Simulation summary

When a free-standing ZrO2 slab (parent phase: non-polar orthorhombic Pbcn, orientation: (110), cation layers: 6) (indexed with a = 5.0 Å, b = 5.6 Å, c = 5.2 Å, no adsorbates, symmetry imposed) is calculated with LDA on r2SCAN+rVV10 geometries (remark: not checked against measurements), the energy of the crystal that it was cut from relative to the bulk monoclinic (P21/c) phase is 198.1 meV per cation.

When Pmn21-HfO2 (polar orthorhombic) as a freestanding (011) slab 5 cation layers thick (indexing cell 3.4 Å × 5.1 Å × 3.8 Å, O-to-NH substitution density of 2 per 43 Å² per side) is calculated with r2SCAN on r2SCAN+rVV10 geometries (remark: not checked against measurements), the energy of the crystal that it was cut from relative to the bulk monoclinic (P21/c) phase is 125.0 meV per cation.